crystal; case; method; remark; result
Si at the (11-24)[1-100] symmetric tilt grain boundary in hcp Ru; interstitial, 1.55 solute atoms/nm²; PBEsol + Landauer transport; "the same calculation in r2SCAN missed its lab check on pure metals' clean boundaries; may not be converged"; "change in specific resistance relative to the clean grain boundary -0.060 fΩ m²; RA product 0.681 fΩ m²; ⟨R⟩, average electron reflection probability 54.4 %; area-normalized Landauer conductance 0.7987 ×10¹⁵ S/m²"
Co impurity in the coherent twin boundary (Σ3 [1-10](111) symmetric tilt) of FCC Cu; occupying Cu lattice sites, 6.02 solutes per nm²; LDA + Landauer transport; "the same calculation in r2SCAN missed its lab check on pure metals' clean boundaries; the solute hardly binds there; the solute's site lies off the boundary plane; the functionals differ widely on the added resistance; what a magnetic solute adds depends strongly on the functional; may not be converged"; "change in specific resistance relative to the clean grain boundary 0.332 fΩ m²; RA product 0.357 fΩ m²; ⟨R⟩, average electron reflection probability 28.5 %; area-normalized Landauer conductance 0.7980 ×10¹⁵ S/m²"
Al impurity in the coherent twin boundary (Σ3 [1-10](111) symmetric tilt) of FCC Rh; occupying Rh lattice sites, 1.33 solutes per nm²; r2SCAN + Landauer transport; "this method missed its lab check on pure metals' clean boundaries; may not be converged"; "change in specific resistance relative to the clean grain boundary 0.0815 fΩ m²; RA product 0.155 fΩ m²; ⟨R⟩, average electron reflection probability 25.6 %; area-normalized Landauer conductance 1.648 ×10¹⁵ S/m²"
Si solute at the Σ9 (221)[1-10] STGB in fcc Ir; interstitial, 4.51 solute atoms/nm²; PBEsol with spin–orbit coupling + Landauer transport; "the same calculation in r2SCAN missed its lab check on pure metals' clean boundaries; may not be converged"; "change in specific resistance relative to the clean grain boundary 0.052 fΩ m²; RA product 0.724 fΩ m²; ⟨R⟩, average electron reflection probability 57.5 %; area-normalized Landauer conductance 0.7951 ×10¹⁵ S/m²"
O at the asymmetric 33.6° grain boundary (-2 -13 5)/(-3 -3 2) (Σ33) in bcc Mo; lowest arrangement found, 5.73 solute atoms per nm²; r2SCAN + Landauer transport; "this method missed its lab check on pure metals' clean boundaries; a lower structure may exist"; "change in specific resistance relative to the clean grain boundary 0.302 fΩ m²; RA product 1.14 fΩ m²; average electron reflection coefficient, incident from the (-2 -13 5) grain 58.4 %; average electron reflection coefficient, incident from the (-3 -3 2) grain 57.8 %; area-normalized Landauer conductance 0.5092 ×10¹⁵ S/m²"
Ni at the Σ3 (111)[1-10] symmetric tilt grain boundary in bcc W; interstitial, 2.87 solute atoms/nm²; PBEsol + Landauer transport; "the same calculation in r2SCAN missed its lab check on pure metals' clean boundaries; may not be converged"; "change in specific resistance relative to the clean grain boundary -0.42 fΩ m²; RA product 0.990 fΩ m²; ⟨R⟩, average electron reflection probability 47.9 %; area-normalized Landauer conductance 0.4841 ×10¹⁵ S/m²"
Σ9 (221) symmetric tilt grain boundary about the [1-10] axis in CsCl-type RuAl with P in place of Al; areal solute density 3.75 atoms/nm²; r2SCAN + Landauer transport; "this method missed its lab check on pure metals' clean boundaries; may not be converged"; "change in specific resistance relative to the clean grain boundary 0.185 fΩ m²; RA product 1.04 fΩ m²; ⟨R⟩, average electron reflection probability 58.8 %; area-normalized Landauer conductance 0.5679 ×10¹⁵ S/m²"
substitutional Ta on Al sites at the Σ3 (112)[1-10] STGB in CsCl-structured NiAl; areal solute density 4.98 atoms/nm²; LAK + Landauer transport; "the same calculation in r2SCAN missed its lab check on pure metals' clean boundaries; may not be converged"; "change in specific resistance relative to the clean grain boundary 0.77 fΩ m²; RA product 1.08 fΩ m²; ⟨R⟩, average electron reflection probability 52.9 %; area-normalized Landauer conductance 0.4917 ×10¹⁵ S/m²"
Al on the Cu site at the (112)[1-10] symmetric tilt grain boundary of θ-CuAl2; areal solute density 1.21 atoms/nm²; r2SCAN + Landauer transport; "this method missed its lab check on pure metals' clean boundaries; may include another fault beside the boundary; a lower structure may exist; may not be converged"; "change in specific resistance relative to the clean grain boundary 0.021 fΩ m²; RA product 0.609 fΩ m²; ⟨R⟩, average electron reflection probability 37.7 %; area-normalized Landauer conductance 0.6195 ×10¹⁵ S/m²"
substitutional P on Co sites at the Σ11 (113)[1-10] STGB in fluorite CoSi2; areal solute density 2.13 atoms/nm²; PBEsol + Landauer transport; "the same calculation in r2SCAN missed its lab check on pure metals' clean boundaries; may not be converged"; "change in specific resistance relative to the clean grain boundary 0.14 fΩ m²; RA product 2.01 fΩ m²; ⟨R⟩, average electron reflection probability 62.0 %; area-normalized Landauer conductance 0.3078 ×10¹⁵ S/m²"
Rh-site Al at a CsCl-type RhAl asymmetrical GB (Σ75, (3 -4 0)/(2 -11 10), 52.2°); most stable configuration found, antisite areal density 6.01 nm⁻²; PBEsol + Landauer transport; "the same calculation in r2SCAN missed its lab check on pure metals' clean boundaries; includes any change in the boundary's own structure"; change in specific resistance relative to the clean grain boundary -0.66 fΩ m²
F at the asymmetric 104° grain boundary (2 -3 5)/(-1 0 -1) in MnP-type NiSi; lowest arrangement found, 3.16 solute atoms per nm²; LAK + Landauer transport; "the same calculation in r2SCAN missed its lab check on pure metals' clean boundaries; the solute changed the boundary's structure; may depend on the cell's size; may not be converged"; "change in specific resistance relative to the clean grain boundary 0.21 fΩ m²; RA product 2.22 fΩ m²; average electron reflection coefficient, incident from the (2 -3 5) grain 55.4 %; average electron reflection coefficient, incident from the (-1 0 -1) grain 58.5 %; area-normalized Landauer conductance 0.2561 ×10¹⁵ S/m²"
Si-site Zn in the (112)[1-10] symmetric tilt GB of MoSi2 (C11b); areal solute density 4.89 atoms/nm²; LAK + Landauer transport; "the same calculation in r2SCAN missed its lab check on pure metals' clean boundaries; may not be converged; sensitive to the cell, as the crystal has few channels"; "change in specific resistance relative to the clean grain boundary 5.9 fΩ m²; RA product 22.2 fΩ m²; ⟨R⟩, average electron reflection probability 72.1 %; area-normalized Landauer conductance 0.03242 ×10¹⁵ S/m²"